compound; space group; system; functional; result
orthorhombic PdSrP; Amm2; -; GGA-PBEsol; "density of states within about 0.4 eV of the Fermi level 0.479 states/eV per atom; shear modulus (Hill average) 36.56 GPa; Young's modulus (Hill average) 95.61 GPa; highest zone-centre vibration of the computed cell 316.4 cm⁻¹; Poisson's ratio (Hill average) 0.307; longitudinal speed of sound in a polycrystal 4.755 km/s"
orthorhombic CuAuBa2; Pmc2_1; point defect Pd_Au, 1 of 8 replaced; optB88-vdW; density of states within about 0.4 eV of the Fermi level 0.641 states/eV per atom